First-principles data

K3Ni3GeTa3O17 (P3m1) by r²SCAN, under hydrostatic pressure => bulk modulus under hydrostatic pressure 196 GPa
TiCr3B8 (R3m) by r²SCAN, under hydrostatic pressure => bulk modulus under hydrostatic pressure 242 GPa